First-principles data

orthorhombic AsGaInN (Pmn2<sub>1</sub>, No. 31) was studied in MS1, where its mean atomic volume equals 19 Å³/atom.
Pd4Au (Immm) (+1% biaxial strain in the (010) plane) was studied in HSE06, where its mean atomic volume equals 16 Å³/atom.
Within r2SCAN, tetragonal PPdRu (P4/nmm, No. 129) is found to have a mean atomic volume of 15 Å³/atom.
tetragonal BaBr<sub>4</sub>Cl<sub>4</sub>Sr<sub>3</sub> (I4mm, No. 107) was studied in PBEsol, where its mean atomic volume equals 31 Å³/atom.
Sr4ZnTl (P4/mmm) was studied in HSE06, where its mean atomic volume equals 40 Å³/atom.
Within HSE06, NiTa7 (P4/mmm) is found to have a mean atomic volume of 17 Å³/atom.
Within PBEsol, In3Ga3N4Sb2 (P3m1) is found to have a mean atomic volume of 18 Å³/atom.
Within r2SCAN+SOC, Ag7Sn (Fm-3m) (+1.5% biaxial strain in the (111) plane) is found to have a mean atomic volume of 18 Å³/atom.